Calculated properties

Calculations on O substituting for N in Ga4N2PAs in Pmm2 (12.5% O) with DFT (r2SCAN) yield an a of 3.577 Å, a unit cell dimension b of 7.272 Å, a unit-cell parameter c of 4.978 Å, a mean dopant-site bond length (CN = 4) of 2.305 Å and a ΔV/V (per-atom volumes) of 1.593 %.
Calculations on Sn2Pt7PdZr8Ge2Si4 in Cm with DFT (r2SCAN) yield a ΔE_f of -1.09 eV atom⁻¹.
Calculations on the (110) surface of MgRuIrSn in F-43m (6.7 Å film) with DFT-LDA yield a computed energy band gap of 0.00 eV.
With OFR2, we obtain for a neutral F vacancy (site 2 of 2) in NaNiF3 in Cmcm (30-atom cell) (remark: not the ground state) a net spin magnetic moment per cell of 11 μB and a highest spin magnetic moment among all atomic sites of 1.699 μB.
With PET-OMat-S (machine-learned potential), we obtain for Rh12PtCo2 in I4/m a ΔE_f of 0.02 eV atom⁻¹.
Calculations on a Cd(Sc) center (site 2 of 2) in BiSc2SbTe6 in P1 (1 out of 6) with r2SCAN+D3(BJ) yield a substitution energy E_sub of 3.28 eV.
Calculations on the (001) surface of potassium dichloroiodate in C2/c (4.3 Å thick layer) with SG4 yield a γ_surf of 0.05 J m-2.
With hybrid DFT (HSE06), we obtain for a V(Al)⁰ center (site 2 of 4) in Al9Ag2Ti in P4/mmm (48-atom cell, chemical potentials of the pure elements) (remark: doubtful: it includes the strain energy of another functional's geometry) a formation enthalpy of 0.30 eV.
With DFT (PBEsol), we obtain for the (100) surface of Nb2S in P4/nmm (6.7 Å film) a DOS within ~0.2 eV of E_F of 1.131 states/eV per atom.
Calculations on Al2GaB2As5 in R3m with hybrid DFT (HSE06) yield a computed largest eigenvalue gap in the neighborhood of the Fermi level of 0.996 eV and a computed energy of the lowest unoccupied state relative to the highest occupied state of 0.996 eV.
With SG4, we obtain for an Y(Hf) center (12-fold site) in Hf5Te4 in I4/m (20% Y-doped) a DOS within ~0.4 eV of E_F of 0.724 states/eV per atom.
Calculations on CsTiSe2 in C2/c with hybrid DFT (HSE06) yield a B_0 of 13 GPa.
Calculations on the (100) surface of V5Ti in Cmmm (4.3 Å thick layer) with PET-OMat-S (machine-learned potential) (remark: doubtful: this method may have relaxed the cell to another structure than the given one) yield a γ_surf of 2.19 J m-2.
With hybrid DFT (HSE06), we obtain for a neutral Na-on-Be antisite in NaBeP in P63/mmc (54-atom cell, from the pure elements) (remark: doubtful: it includes the strain energy of another functional's geometry) a formation enthalpy of 2.93 eV.
Calculations on the (11-20) surface of VCaB4 in P6/mmm (4.5 Å thick layer) with BEEF-vdW (remark: doubtful: it includes the strain energy of another functional's geometry) yield a γ_surf of 2.43 J m-2.
With DFT (r2SCAN), we obtain for a V(Pd)⁰ center (next to 2 Nb, 8 Pd and 2 Zn) in ZnPd6Nb in P4/mmm (32-atom cell, chemical potentials of the pure elements) a formation enthalpy of 1.86 eV.
With DFT (PBEsol), we obtain for the (100) surface of MnMgGe in P4/nmm (9.6 Å thick layer) a DOS within ~0.2 eV of E_F of 0.718 states/eV per atom, a spin polarization near the Fermi level of -13.44 % and a highest spin magnetic moment among all atomic sites of 2.725 μB.
With WC, we obtain for InNi6Nb in P4/mmm a DOS within ~0.4 eV of E_F of 0.456 states/eV per atom.
With DFT (PBEsol), we obtain for InAu2Sb in R-3m a DOS within ~0.2 eV of E_F of 0.436 states/eV per atom and an average Fermi velocity of 11.07 10⁵ m/s.
Calculations on the (10-11) surface of dititanium nitride in P-31m (6.5 Å thick layer) with hybrid DFT (HSE06) yield a work function Φ of 2.83 eV.
With HISS, we obtain for TiW2Si2C5 in R3m a DOS within ~0.4 eV of E_F of 0.262 states/eV per atom.
With r2SCAN+D3(BJ), we obtain for a Po(Br)⁰ center in ScPoBr in Pmmn (24-atom cell, chemical potentials of the pure elements) a formation enthalpy of 2.66 eV.
With hybrid DFT (HSE06), we obtain for a V(P)⁰ center (6-fold site) in Ni4La2P3 in I-4m2 (36-site supercell) a DOS within ~0.4 eV of E_F of 0.278 states/eV per atom.
Calculations on the (10-10) surface of AlCoF6 in R-3 (7.2 Å thick layer) with HSEsol yield a net magnetization of 0.50 Bohr magnetons per atom.